orthorhombic PuBaS3 in Pnma
functional: r2SCAN+rVV10 shifted to the HSE06 gap
refractive index at 589 nm for light polarized along a: 3.67
refractive index for 589 nm light polarised parallel to the b-axis: 3.48
refractive index along the c axis at 589 nm: 3.16

Y2Ni2Ag in Cmmm
functional: r2SCAN meta-GGA
remark: metallic, and in good metals electrons carry most of the heat
bulk/shear modulus ratio: 3.25
longitudinal wave velocity: 4.13 km/s
transverse sound velocity: 1.93 km/s
mean acoustic wave velocity: 2.17 km/s
θD: 240 K
κL,min: 0.61 W/m-K

tetragonal Co4La2Ge3Sb in P4mm
functional: r2SCAN meta-GGA
remark: metallic, and in good metals electrons carry most of the heat
bulk/shear modulus ratio: 1.62
longitudinal wave velocity: 4.86 km/s
transverse sound velocity: 2.83 km/s
mean acoustic wave velocity: 3.14 km/s
θD: 355 K
κL,min: 0.85 W/m-K

trigonal IrFeBiO6 in P-31c
functional: HSE06 hybrid DFT
calculated bandgap: 0.0 eV

rhombohedral Np3InRb4S8 in R-3m
functional: r2SCAN+rVV10
volume magnetization μ0M: 0.31 T
spin polarisation at the Fermi level: 82 %

orthorhombic W3NbTe6Se2 in Pmm2
functional: r2SCAN+rVV10
V/N: 25 Å3/atom

hexagonal Ni2ThH2 in P6/mmm
functional: r2SCAN meta-GGA
calculated band-gap energy (incl. SOC): 0.00 eV

tetragonal FeMoNb6 in I4/mmm
functional: r2SCAN meta-GGA
number of 4d electrons per niobium atom in filled states: 4.2
EF-referenced center of mass of the occupied Nb 4d partial DOS: -1.93 eV
number of 4d electrons per molybdenum atom in filled states: 5.3
EF-referenced center of mass of the occupied Mo 4d partial DOS: -2.08 eV
number of 3d electrons per iron atom in filled states: 6.7
EF-referenced center of mass of the occupied Fe 3d partial DOS: -2.12 eV